DFT results

Q: What does r2SCAN+rVV10 shifted to the HSE06 gap give for C10H8Br2Cl2CuN2 (No. 14)?
A: The refractive index at 589 nm (at 6° from c) is 1.71, the refractive index at 589 nm (along b) is 1.87 and the refractive index at 589 nm (nearly perpendicular to the bc plane) is 1.89.

Q: What does r2SCAN+U shifted to the HSE06 gap give for InMnF6 (No. 2)?
A: The refractive index at 589 nm (at 60° from b) is 1.51, the refractive index at 589 nm (at 36° from a) is 1.57 and the refractive index at 589 nm (at 47° from b) is 1.59.

Q: What does r2SCAN+rVV10 shifted to the HSE06 gap give for MgZn2Te3 (Cc)?
A: The refractive index at 589 nm (along b) is 2.78, the refractive index at 589 nm (at 5° from a) is 2.79 and the refractive index at 589 nm (nearly perpendicular to the ab plane) is 2.80.

Task: estimate the r2SCAN+U shifted to the HSE06 gap result for Cr2FeTlO8 (No. 12).
Answer: refractive index at 589 nm (along a) 2.32, refractive index at 589 nm (perpendicular to the ab plane) 2.37 and refractive index at 589 nm (along b) 2.43

Q: What does r2SCAN shifted to the HSE06 gap + SOC give for ZnPt(CN)4 (P42/mcm)?
A: The refractive index at 589 nm (across c) is 1.68 and the refractive index at 589 nm (along c) is 1.83.

Q: What does r2SCAN shifted to the HSE06 gap give for WErO4Cl (No. 12)?
A: The refractive index at 589 nm (along b) is 1.87, the refractive index at 589 nm (at 5° from c) is 1.96 and the refractive index at 589 nm (nearly perpendicular to the bc plane) is 1.97.

Q: What does r2SCAN+U shifted to the HSE06 gap give for VAsO2Br (No. 11)?
A: The refractive index at 589 nm (nearly perpendicular to the bc plane) is 2.08, the refractive index at 589 nm (at 8° from c) is 2.16 and the refractive index at 589 nm (along b) is 2.19.

Task: estimate the r2SCAN shifted to the HSE06 gap result for Na3V5O14 (P31m).
Answer: refractive index at 589 nm (across c) 2.17 and refractive index at 589 nm (along c) 2.06

Task: estimate the r2SCAN+U+rVV10 shifted to the HSE06 gap result for VRb3Cl6 (No. 15).
Answer: refractive index at 589 nm (along b) 1.71, refractive index at 589 nm (at 37° from c) 1.72 and refractive index at 589 nm (at 47° from a) 1.73

Q: What does r2SCAN shifted to the HSE06 gap give for NpPdSrO6 (No. 163)?
A: The refractive index at 589 nm (across c) is 2.43 and the refractive index at 589 nm (along c) is 2.13.

Task: estimate the r2SCAN+U shifted to the HSE06 gap result for In2FeNa3O6 (No. 12).
Answer: refractive index at 589 nm (perpendicular to the ab plane) 1.87, refractive index at 589 nm (at 4° from b) 1.99 and refractive index at 589 nm (at 4° from a) 2.00

Task: estimate the r2SCAN+rVV10 shifted to the HSE06 gap result for GaBaSbS4 (No. 11).
Answer: refractive index at 589 nm (along c) 2.52, refractive index at 589 nm (along b) 2.55 and refractive index at 589 nm (perpendicular to the bc plane) 2.57